Computed values

PBEsol + Landauer transport predicts that scandium at the symmetric [001] tilt boundary Σ13 (510) of bcc molybdenum (substitutional at Mo site, 3.95 solute atoms/nm²) (remark: the same calculation in r2SCAN missed its lab check on pure metals' clean boundaries; may not be converged) has a solute-induced increase in specific grain boundary resistance of 0.312 fΩ m², a resistance–area product (RA) of 0.872 fΩ m², a mean electron reflection probability of 52.6 % and a ballistic Landauer conductance per unit area of 0.6032 ×10¹⁵ S/m². PBEsol + Landauer transport predicts that S segregated to the (21-31) twin boundary in hexagonal close-packed Ru (interstitial site, solute coverage 1.07 atoms/nm²) (remark: the same calculation in r2SCAN missed its lab check on pure metals' clean boundaries; may not be converged) has a solute-induced increase in specific grain boundary resistance of -0.007 fΩ m², a resistance–area product (RA) of 0.760 fΩ m², a mean electron reflection probability of 53.4 % and a ballistic Landauer conductance per unit area of 0.7034 ×10¹⁵ S/m².